Computed values

formula	space group	case	theory	remark	result
Mn₃MgSeSTe₂	Pm	-	PBEsol	not the ground state; without LO-TO splitting	highest optical phonon frequency at Γ 306 1/cm
KSnClI$_{2}$	No. 11	-	rVV10	-	bulk modulus B$_{0}$ 16 GPa
VZnGa$_{2}$	No. 123	-	LDA	-	net magnetization 0.07 Bohr magnetons per atom
Cs2SnBrCl3I2	Fmm2	+1% biaxial strain in the (100) plane	AM05	-	calculated E$_{gap}$ 1.13 eV
La$_{4}$O	No. 221	under biaxial strain of -1.6% in the (110) plane	PET-OMat-S (machine-learned potential)	-	volume per atom 27.5 Å3/atom
TiPtHg	No. 129	-	r²SCAN+SOC	-	calculated E$_{gap}$ 0.00 eV
Cs$_{3}$KBeBi$_{2}$	No. 160	-	HSE06	-	crystal density 4.044 g/cc; average nearest-neighbor distance 3.179 angstrom; unit-cell parameter a 6.503 angstrom; c lattice constant 29.08 angstrom; average nearest-neighbor distance around Cs (CN = 11) 4.201 angstrom; average nearest-neighbor distance around K (CN = 11) 4.304 angstrom
BeCdSeTe	No. 25	-	PBEsol0	-	calculated E$_{g}$ (direct) 2.412 eV
CuYTe$_{2}$	No. 160	at the lattice parameters of CuInTe$_{2}$	r2SCAN	without LO-TO splitting	highest optical phonon frequency at Γ 239 1/cm
GaAl$_{3}$Sb$_{4}$	No. 121	-	PBEsol	-	VRH shear modulus G 29.30 GPa; isotropic Young's modulus in the Voigt–Reuss–Hill (VRH) scheme 74.29 GPa; C$_{11}$ 80.47 GPa; C$_{12}$ 39.73 GPa; C$_{13}$ 39.68 GPa
Y$_{3}$Cu$_{2}$Ag	No. 123	-	PET-MAD-S 1.6 (machine-learned potential)	-	C$_{44}$ 31.70 GPa; Hill-averaged Poisson ratio 0.306; polycrystalline P-wave velocity 4.161 km/s; isotropic aggregate V$_{S}$ 2.200 km/s; Debye temperature derived from elastic moduli 262.0 K
V$_{6}$GeSi	No. 200	-	LDA	-	density of states within about 0.2 eV of the Fermi energy 1.443 states/eV per atom
MgGa$_{2}$HfO$_{6}$	No. 146	-	MACE-MPA-0 (machine-learned potential)	-	volume per atom 10.8 Å3/atom
Cd$_{2}$SSe	No. 122	-	HSE06	-	softest optical mode frequency at q = 0 (negative if unstable) 50.49 1/cm
Ta2TiSi2C5	P3m1	-1.5% biaxial strain in the (11-20) plane	HSE06	-	calculated E$_{gap}$ 0.00 eV
LiAuH$_{2}$	No. 166	uniaxial strain ε = +3% along [0001]	optB88-vdW	-	calculated E$_{g}$ (direct) 0.846 eV
Sr$_{2}$TiGeO$_{6}$	No. 12	at the lattice parameters of Sr$_{2}$TiSnO$_{6}$	HSE06	-	calculated E$_{gap}$ 3.83 eV
Ti$_{2}$Co$_{2}$Cu	No. 71	-	vdW-DF3-opt1	-	volume per atom 12.9 Å3/atom
Cu$_{2}$SiO$_{3}$	No. 36	-	HSE06+D3(BJ)	-	softest optical mode frequency at q = 0 (negative if unstable) 26.34 1/cm
Mg$_{3}$BN$_{3}$	No. 123	under biaxial strain of +3% in the (001) plane	HSE06	-	calculated E$_{gap}$ 1.05 eV
Ti$_{3}$Si$_{4}$C$_{7}$	No. 160	-	RS-DDH+SOC	-	calculated E$_{g}$ (direct) 1.748 eV
Ir2Bi2SeS	P21	-	r²SCAN+D3(BJ)	-	highest Γ-point phonon frequency of the simulation cell 320.5 1/cm; energy of mixing ΔE$_{mix}$ (reference states: IrBiSe and IrBiS, both in space group P213) 10.19 meV/atom
CAl$_{4}$Cl$_{6}$O	No. 160	-	SevenNet-0+D3(BJ) (machine-learned potential)	-	softest optical mode frequency at q = 0 (negative if unstable) -117.9 1/cm
LiAu2BiCl6	R-3	-	PBEsol	without LO-TO splitting	highest optical phonon frequency at Γ 255 1/cm
Ta$_{8}$NiSi$_{3}$	No. 89	-	HSE06	-	bulk modulus B$_{0}$ 233 GPa
TiNb$_{2}$	No. 227	-	SevenNet-l3i5 (machine-learned potential)	-	volume per atom 18.7 Å3/atom
Ca$_{4}$SOF$_{4}$	No. 12	-	SevenNet-0 (machine-learned potential)	-	bulk modulus B$_{0}$ 72 GPa
Mg2Cd2Zn2Te5Se	C2	-	PBEsol	-	directionally averaged hole effective mass (harmonic mean) 0.248 m_0; VRH shear modulus G 15.66 GPa; isotropic Young's modulus in the Voigt–Reuss–Hill (VRH) scheme 41.96 GPa; highest Γ-point phonon frequency of the simulation cell 280.3 1/cm; energy of mixing ΔE$_{mix}$ (reference states: MgCdZnSe$_{3}$ and MgCdZnTe$_{3}$, both in space group Imm2) 2.652 meV/atom; Hill-averaged Poisson ratio 0.340
Na2Li2SnO4	C2/m	-	r2SCAN	doubtful	directionally averaged hole effective mass (harmonic mean) 1.784 m_0
AgHg$_{2}$InTe$_{4}$	No. 121	-	HSE06	-	formation energy from the elements -0.35 eV per atom
Mg$_{4}$ZrSnO$_{8}$	No. 10	-	SOGGA	-	bulk modulus B$_{0}$ 142 GPa
LaMn$_{2}$Ge$_{2}$N	No. 65	under biaxial strain of +1% in the (001) plane	PBEsol+DMFT	-	largest long-lived d-shell local moment in the paramagnetic state 2.504 μ_B; maximum instantaneous local moment of a d shell 2.920 μ_B